r2SCAN+rVV10 run on AlBN2 (space group P3m1, #156), (11-20)-oriented surface, 8.6 Å slab finished: conduction band minimum below the vacuum level = 2.25 eV
HSE06@PBE run on NaCl-type strontium oxide, (110)-oriented surface, 9.0 Å slab finished: conduction band minimum below the vacuum level = 1.26 eV; vs observed: SrO (Fm-3m): electron affinity 1 eV
vdW-DF run on ordered Mg0.25Zn0.75O (space group P3m1, #156), (11-20)-oriented surface, 6.5 Å slab finished: conduction band minimum below the vacuum level = 3.64 eV
PBE+D3(BJ) run on nickel gallium sulfide (NiGa2S4) (space group P-3m1, #164), 2D slab, 2-layer (remark: not the ground state) finished: conduction band minimum below the vacuum level = 4.28 eV
PBE run on zinc-blende InSb (space group F-43m), (110) surface, 9.4 Å film finished: conduction band minimum below the vacuum level = 3.86 eV; vs observed: electron affinity 4.59 eV (single crystal, (110) face, photoelectric threshold minus gap)
PBEsol run on SiO2, (110) film, about 11 Å thick, with Se for the outermost O finished: conduction band minimum below the vacuum level = 3.98 eV
PBE+D3(BJ) run on BiSbSe3 (space group R3m, #160), 2D slab, 3-layer (remark: doubtful) finished: conduction band minimum below the vacuum level = 4.98 eV
PBE run on rock-salt yttrium nitride (space group Fm-3m, #225), (001)-oriented surface, 12.3 Å slab finished: conduction band minimum below the vacuum level = 2.99 eV
vdW-DF-cx run on PbCdSSe (space group R3m), (11-20) surface, 8.2 Å film finished: conduction band minimum below the vacuum level = 3.54 eV
rev-vdW-DF2 run on tungsten trisulfide (WS3) (space group P4/ncc, #130), 2D slab, 3-layer finished: conduction band minimum below the vacuum level = 4.97 eV
PBE run on WMoO4 (space group Cm), sheet, 3 layers finished: conduction band minimum below the vacuum level = 5.49 eV
PBE+D3(BJ) run on ordered InTe0.25Se0.25S0.5 (space group Cm, #8), 2D slab, 3-layer (remark: doubtful) finished: conduction band minimum below the vacuum level = 4.36 eV